At the HSE06 level, CaYRh4Sn2 in P-6m2, hexagonal shows a near-Fermi-level density of states (DOS, window half-width ≈ 0.2 eV) of 0.478 states/eV per atom.

At the HSE06+D3(BJ) level, a freestanding sheet of Nb2TiSe6 in C2/m, monoclinic (2L) shows a near-Fermi-level density of states (DOS, window half-width ≈ 0.2 eV) of 0.459 states/eV per atom.

According to HSE06, a (10-10) slab of Mg2Eu (~11 Å thick, outermost Eu replaced by Sr) has a near-Fermi-level density of states (DOS, window half-width ≈ 0.2 eV) of 0.660 states/eV per atom, a spin polarization P close to the Fermi level of 4.14 % and a maximum spin magnetic moment on a single atom of 7.146 μB.

According to HSE03, Pd3Ni7 in C2/m, monoclinic has a near-Fermi-level density of states (DOS, window half-width ≈ 0.2 eV) of 0.350 states/eV per atom, a spin polarization P close to the Fermi level of -42.29 % and a maximum spin magnetic moment on a single atom of 1.186 μB.

At the r2SCAN+SOC level, a (11-20)-oriented surface of CaCu2As2 in P-3m1, trigonal (6.0 Å thick layer) shows a near-Fermi-level density of states (DOS, window half-width ≈ 0.2 eV) of 0.723 states/eV per atom.

According to rMS-RPBEl, a (110)-oriented surface of ordered Ag2Te0.5Se2.5 in I4/m, tetragonal (12.3 Å thick layer) has a near-Fermi-level density of states (DOS, window half-width ≈ 0.2 eV) of 0.487 states/eV per atom.

According to r2SCAN, a (101)-oriented surface of VMo4Ir5 in P4/mmm, tetragonal (10.8 Å thick layer) has a near-Fermi-level density of states (DOS, window half-width ≈ 0.2 eV) of 0.845 states/eV per atom.

At the MS-B86bl level, Ti2Te3 in C2/m, monoclinic shows a near-Fermi-level density of states (DOS, window half-width ≈ 0.2 eV) of 0.701 states/eV per atom.

According to PBEsol, the (10-10) surface of GdNiAl in P-62m (11.8 Å film) has a near-Fermi-level density of states (DOS, window half-width ≈ 0.2 eV) of 0.884 states/eV per atom, a spin polarization P close to the Fermi level of 2.64 % and a maximum spin magnetic moment on a single atom of 7.025 μB.

According to r2SCAN, the (101) surface of AgAl8 in I4/mmm (10.9 Å film) has a near-Fermi-level density of states (DOS, window half-width ≈ 0.2 eV) of 0.435 states/eV per atom.

At the PBEsol level, a (110)-oriented surface of Sc2RuBi in P4/mmm, tetragonal (9.2 Å thick layer) (remark: doubtful) shows a near-Fermi-level density of states (DOS, window half-width ≈ 0.2 eV) of 0.784 states/eV per atom.

According to BLYP, a (100)-oriented surface of Sr6MgAg in I4/mmm, tetragonal (11.4 Å thick layer) (remark: doubtful) has a near-Fermi-level density of states (DOS, window half-width ≈ 0.2 eV) of 0.921 states/eV per atom.

According to HSE06, a (010)-oriented surface of La2AgF8 in C2/m, monoclinic (5.6 Å thick layer) has a near-Fermi-level density of states (DOS, window half-width ≈ 0.2 eV) of 0.346 states/eV per atom.

At the r2SCAN level, Rh3Ni7 in C2/m, monoclinic shows a near-Fermi-level density of states (DOS, window half-width ≈ 0.2 eV) of 1.095 states/eV per atom, a spin polarization P close to the Fermi level of -65.90 % and a maximum spin magnetic moment on a single atom of 0.935 μB.

At the r2SCAN level, a (0001)-oriented surface of La2Pt6Zn in P-3m1, trigonal (6.1 Å thick layer) shows a near-Fermi-level density of states (DOS, window half-width ≈ 0.2 eV) of 0.288 states/eV per atom.

According to PBEsol, the (10-11) surface of Po in R-3m (13.1 Å film) has a near-Fermi-level density of states (DOS, window half-width ≈ 0.2 eV) of 0.555 states/eV per atom.

At the LDA level, a (311)-oriented surface of L12 MnPt3 in Pm-3m, cubic (7.0 Å thick layer) shows a near-Fermi-level density of states (DOS, window half-width ≈ 0.2 eV) of 1.063 states/eV per atom, a spin polarization P close to the Fermi level of 15.14 % and a maximum spin magnetic moment on a single atom of 4.046 μB.

At the HSE06 level, the (110) surface of CaYCu2Ga4 in Amm2 (5.3 Å film) (remark: doubtful) shows a near-Fermi-level density of states (DOS, window half-width ≈ 0.2 eV) of 0.445 states/eV per atom.

At the HSE06 level, a (010) film of ScPdAu4 (about 9 Å thick (on the ordered crystal's own axes), with Ag for the outermost Au) shows a near-Fermi-level density of states (DOS, window half-width ≈ 0.2 eV) of 0.393 states/eV per atom.

According to HSE06, a (10-10)-oriented surface of WCo in R-3m, rhombohedral (6.2 Å thick layer) has a near-Fermi-level density of states (DOS, window half-width ≈ 0.2 eV) of 0.440 states/eV per atom, a spin polarization P close to the Fermi level of 1.27 % and a maximum spin magnetic moment on a single atom of 2.110 μB.

At the mBEEF level, a (001)-oriented surface of Y2GeAs in Cmcm, orthorhombic (7.9 Å thick layer) shows a near-Fermi-level density of states (DOS, window half-width ≈ 0.2 eV) of 0.428 states/eV per atom.

According to PBEsol, the (10-10) surface of MgYAl4 in P-3m1 (9.5 Å film) has a near-Fermi-level density of states (DOS, window half-width ≈ 0.2 eV) of 0.593 states/eV per atom.

According to HSE06, a (10-11)-oriented surface of aluminum diboride in P6/mmm, hexagonal (14.2 Å thick layer) has a near-Fermi-level density of states (DOS, window half-width ≈ 0.2 eV) of 0.072 states/eV per atom.

At the r2SCAN level, a (110)-oriented surface of Pd2Au2Ag3 in C2/m, monoclinic (3.7 Å thick layer) (remark: doubtful) shows a near-Fermi-level density of states (DOS, window half-width ≈ 0.2 eV) of 0.500 states/eV per atom.